DFT results

compound	case	method	remark	¹⁷O quadrupole coupling C_Q (eQV_zz/h) [MHz]
am-Ga₂O₃	O atom (bonded to 3 Ga; 3.25 Å from the defect) at interstitial H (charge -1; as H on metal; nearest metals Ga at 1.6 Å, Ga at 2.3 Å, Ga at 2.6 Å, Ga at 2.7 Å and Ga at 3.1 Å)	LAK on r2SCAN geometries	such values missed their lab check; a learned potential made the glass; usually not the lowest form at this charge; includes a lasting rearrangement of the glass	4.69